Calculated properties

When rhombohedral ordered Hf0.75Ti0.25Se2 (R-3m) is calculated with r2SCAN+rVV10, the shortest Ti–Se distance is 2.59 Å and the shortest Hf–Se distance is 2.66 Å. We ran r²SCAN on Y3Cu4P4O2 (I4/mmm) and found that its intraband plasma frequency is 2.83 eV, its rms electron group velocity at E_F is 5.21 ×10⁵ m/s, its ρλ is 35.6 ×10⁻¹⁶ Ω m², its smallest intraband plasma frequency is 0.68 eV, its maximum Drude plasma frequency is 3.43 eV and its best-axis ρλ is 24.6 ×10⁻¹⁶ Ω m². When ZnInVF6 (C2) is calculated with r2SCAN+U, the modulus of elasticity in shear is 11.8 GPa, the Young modulus is 32.0 GPa, the Poisson coefficient is 0.36, the mass per unit volume is 3.92 g/cm³, the bulk modulus is 33.8 GPa and the A^U is 1.2. When tetragonal Pd5Pt4Al4 (I4/m) is calculated with r²SCAN, the Al-site V_zz is 1.42 ×10²¹ V/m², the EFG asymmetry parameter η at the Al site is 0.27, the Al quadrupolar coupling constant C_Q (absolute value) is 5.03 MHz and the highest nuclear quadrupole resonance frequency of aluminum is 1.49 MHz. We ran r2SCAN+rVV10 on hexagonal K6NbAs4 (P63mc) and found that its volume is 34.2 Å^3/atom. We ran r2SCAN+rVV10 on orthorhombic In3Se (Imm2) and found that its ε′(633 nm) is 1.7 and its optical dielectric constant (imaginary part, 633 nm) is 23. When orthorhombic CaZnGa2 (Cmcm) is calculated with r²SCAN, the spectral reflectance R(λ) at 450 nm is 63 %, the spectral reflectance R(λ) at 550 nm is 60 %, the spectral reflectance R(λ) at 633 nm is 62 % and the spectral reflectance R(λ) at 650 nm is 63 %. We ran r²SCAN on La4Ga6O15 (Ima2) and found that its electronic band gap at the r2SCAN level without SOC is 3.70 eV. When monoclinic Pd3Cu2In2 (C2/m) is calculated with r²SCAN, the average Pd Bader charge is -0.48 e, the average Cu Bader charge is 0.07 e and the average In Bader charge is 0.66 e. We ran r²SCAN on Y6HfS8 (Fm-3m) and found that its intraband plasma frequency is 4.12 eV, its rms electron group velocity at E_F is 5.51 ×10⁵ m/s and its ρλ is 17.8 ×10⁻¹⁶ Ω m². When Ti2AlN (R-3m) is calculated with r²SCAN, the wavelength of the dip in reflectivity is 630 nm and the dip reflectance is 48 %. When orthorhombic Ca5YAg6 (Cmmm) is calculated with r²SCAN, the computed energy band gap is 0.00 eV. We ran r²SCAN on orthorhombic La3Mg2Pd3In (Amm2) and found that its formation energy is -0.74 eV/atom. We ran r²SCAN on tetragonal Y2PtGa (P4/mmm) and found that its volume is 21.9 Å^3/atom. When monoclinic Ba3Mg2Zn4 (C2/m) is calculated with r²SCAN, the shortest Mg–Zn distance is 2.70 Å and the shortest Ba–Zn distance is 3.40 Å. We ran r²SCAN on cubic BaSrZrNbO6 (F-43m) and found that its spectral reflectance R(λ) at 450 nm is 8 %, its spectral reflectance R(λ) at 550 nm is 6 %, its spectral reflectance R(λ) at 633 nm is 1 % and its spectral reflectance R(λ) at 650 nm is 1 %.